At the r²SCAN level, the (10-13) face of BiCuSr (No. 194) shows a surface energy per unit area of 0.73 J/m2. At the r2SCAN+U level, the (10-4) face of FeCaF5 (No. 14) shows a surface energy per unit area of 0.53 J/m2. According to r²SCAN, the (0001) face of MoBa3N3 (No. 148) has a surface energy per unit area of 0.51 J/m2. According to r²SCAN, the (010) face of SnTbGe (No. 63) has a surface energy per unit area of 0.77 J/m2. At the r²SCAN level, the (001) face of CdBaO2 (No. 62) shows a surface energy per unit area of 0.91 J/m2. According to r²SCAN, the (10-10) face of GaIrLi (No. 194) has a surface energy per unit area of 1.18 J/m2. At the r²SCAN level, the (21-30) face of In4Pt3Sr2 (No. 189) shows a surface energy per unit area of 0.92 J/m2. According to r2SCAN+rVV10, the (11-23) face of Na2CO3 (disodium carbonate) (No. 194) has a surface energy per unit area of 0.53 J/m2.